Simulation summary

## Zn3In in R-3m
r2SCAN meta-GGA results
electronic DOS in a window of about ±0.2 eV centered on the Fermi energy: 0.290 states/eV per atom
⟨v_F⟩: 12.81 10⁵ m/s
directionally averaged bare plasma frequency: 10.10 eV
basal-plane Drude plasma energy ħω_p: 10.78 eV
ω_p ∥ c: 8.577 eV
(ρλ)_avg over directions: 7.699 10⁻¹⁶ Ω m²